| Compound | System | Theory | Remark | Total electron-impact ionization cross section at 8 eV [Å²] | Total electron-impact ionization cross section at 10 eV [Å²] | Total electron-impact ionization cross section at 12 eV [Å²] | Total electron-impact ionization cross section at 15 eV [Å²] | Total electron-impact ionization cross section at 20 eV [Å²] | Total electron-impact ionization cross section at 30 eV [Å²] |
|---|---|---|---|---|---|---|---|---|---|
| gaseous Ir(Me-amd) | name: (N,N'-dimethylacetamidinato)iridium | binary-encounter-Bethe (BEB) theory on G0W0 levels//ωB97X-D3(BJ) | not checked against measurements | 1.62 | 3.78 | 5.78 | 8.88 | 14.3 | 21.3 |
| gaseous HfCpMe2 | name: (cyclopentadienyl)dimethylhafnium | binary-encounter-Bethe (BEB) theory on G0W0 levels//ωB97X-D3(BJ) | not checked against measurements | 0.463 | 1.31 | 2.94 | 5.95 | 11.4 | 18.7 |
| gaseous GaMe2(iPr-amd) | name: (N,N'-diisopropylacetamidinato)dimethylgallium | binary-encounter-Bethe (BEB) theory on Hartree-Fock orbitals with an ωB97M-V threshold | not checked against measurements | 0.0903 | 0.534 | 1.33 | 3.70 | 10.7 | 21.3 |
| gaseous RuCl(CO)4 | name: tetracarbonylchlororuthenium | binary-encounter-Bethe (BEB) theory on G0W0 levels//ωB97X-D3(BJ) | not checked against measurements | 0.0118 | 0.258 | 1.21 | 3.12 | 6.79 | 13.2 |